Calculated properties

| Compound | Case | Functional | Remark | Charge state stable for all Fermi levels in the Ge band gap [e] |
|---|---|---|---|---|
| a regular Ge-Ge bond near the interface of nitrided GeO2 on Ge(001) | 1.1 Å into the Ge from interface 2 | HSE06 hybrid DFT | one site in one model; shallow levels aren't counted | 0.00 |